Simulation summary

When SiI3/CoSi2(110) with mixed Co/Si termination is calculated with rev-vdW-DF2 (remark: some starts fell apart, so it may be short-lived), the nearest surface Co distance from adsorbate I is 2.63 Å, the nearest surface Co distance from adsorbate Si is 2.20 Å, the shortest Si(adsorbate)–Si(surface) bond length is 2.81 Å, the nearest surface Si distance from adsorbate I is 2.99 Å and the maximum I-Si bond length within the adsorbate is 2.72 Å.
We ran rev-vdW-DF2 on the adsorbate cyclo[CH(SiI)CHCHCHCH] on a CoSi(100) slab with Co and Si both in the terminating layer and found that its nearest surface Co distance from adsorbate I is 2.64 Å, its nearest surface Co distance from adsorbate Si is 2.20 Å, its shortest Si(adsorbate)–Si(surface) bond length is 2.65 Å, its nearest surface Si distance from adsorbate C is 1.97 Å, its nearest surface Co distance from adsorbate C is 2.03 Å and its I–Si bond length in the adsorbate is 2.71 Å.